DFT results

formula	system	method	Si-O bond length of the newly formed bond in the product [angstrom]	C-O bond length of the newly formed bond in the product [angstrom]
low-cristobalite SiO2(101) with 4.9 single silanol groups per square nanometre	reaction O-SiMe2Cl* + O3 → O-SiMeCl(OOOMe)* (oxidant's insertion; following O-H* + SiMe2Cl2 → O-SiMe2Cl* + HCl; the grafted Si is bonded to one O of the surface), 1.63 nm² cell	r2SCAN+rVV10	1.66	1.43